Formula; Symmetry; Functional; Remark; Formation energy [eV/atom]
CdC6; P6/mmm; DFT (LDA); doubtful: it includes the strain energy of another functional's geometry; 0.4
WPCl; P-6m2; DFT (LDA); doubtful: it includes the strain energy of another functional's geometry; -0.1
GaIn5P3As3; P3m1; PET-OMat-S (machine-learned potential); -; -0.2
ordered HgS0.4Se0.4Te0.2; R3m; DFT-PBEsol; -; -0.2
PtMo3Se5Te3; P3m1; MS2; doubtful: it includes the strain energy of another functional's geometry; -0.4
TiMoN2; Pmm2; DFT-r2SCAN; -; -1.3
Nb2CN; Imm2; revPBE; doubtful: it includes the strain energy of another functional's geometry; -0.8
ordered CsBr0.75Cl0.25; Im-3m; DFT (LDA); doubtful: it includes the strain energy of another functional's geometry; -2.1
Al4C2Sn; R3m; PET-MAD-S 1.6 (machine-learned potential); -; 0.1
La2RuAlO6; I4/m; WC; doubtful: it includes the strain energy of another functional's geometry; -2.8
LiAuO; I4/mmm; DFT-PBE; -; -1.0
GaTaC2; P6_3mc; DFT-r2SCAN; -; 0.1